Simulation summary

## amorphous In-Zn mixed oxide with a molar In-to-Zn ratio of 1:1, O atom (neighbours Zn at 2.00 Å (which has 5 O), In at 2.21 Å (6 O), In at 2.24 Å (6 O), Zn at 2.36 Å (6 O); 2.41 Å from the defect) at interstitial H (charge 0; as H on metal; nearest metals Zn at 1.7 Å, In at 2.1 Å, In at 2.4 Å, In at 3.0 Å and In at 3.3 Å)
r2SCAN meta-GGA results
remark: a learned potential made the glass; the structure isn't a minimum in HSE06; this form is never the stable one in HSE06
oxygen-17 isotropic hyperfine coupling (HFC): -32.2 MHz
¹⁷O hyperfine principal value (smallest in magnitude): -6.5 MHz
intermediate-magnitude ¹⁷O A-tensor principal component: -7.0 MHz
largest-magnitude ¹⁷O A-tensor principal component: -83.2 MHz